Calculated properties

- low-density amorphous InGaZnO₄ (5.53 g/cm³), Zn atom (bonded to 5 O; to 4 O without the defect; 3.97 Å from the defect) at an O vacancy (charge +2; the missing O was bonded to 2 In and 1 Ga; nearest metals In at 2.1 Å, In at 2.5 Å, Ga at 2.6 Å, Ga at 3.2 Å and Zn at 3.6 Å): HSE06 on r2SCAN geometries (remark: such values missed their lab check; a learned potential made the glass; includes a lasting rearrangement of the glass) quadrupole coupling C_Q of ⁶⁷Zn -29.8 MHz